We ran MACE-MPA-0 (machine-learned potential) on the (100) surface of MgSiO3 [C2/m] (6.3 Å film) and found that its surface formation energy is 0.19 J m-2.

We ran PBEsol on the MgTaNbO<sub>6</sub> (001) surface [P-42<sub>1</sub>m, tetragonal] (9.2 Å film) and found that its surface formation energy is 2.04 J m-2.

When the (110) surface of NbW6 [C2/m] (13.2 Å film) is calculated with PBE, the surface formation energy is 3.42 J m-2.

When the (010) surface of Cd3SSeTe [Imm2] (8.8 Å film) is calculated with PBE, the surface formation energy is 0.24 J m-2.

When the WSiGe (010) surface [Pmmn, orthorhombic] (16.1 Å film) is calculated with PBEsol (remark: doubtful: it includes the strain energy of another functional's geometry), the surface formation energy is 2.25 J m-2.

When the CoSbO<sub>4</sub> (100) surface [I-4m2, tetragonal] (7.8 Å film) is calculated with PBE, the surface formation energy is 0.81 J m-2.

We ran r2SCAN on the o-hafnium dioxide (100) surface [Pca2<sub>1</sub>, orthorhombic] (10.4 Å film) (remark: doubtful: the cells may differ in a second way, such as a distortion that only some of them made, so their differences needn't come from the stated change) and found that its surface formation energy is 1.57 J m-2.

We ran PBE on the (100) surface of GaAlN2 [Pmn21] (9.5 Å film) and found that its surface formation energy is 1.92 J m-2.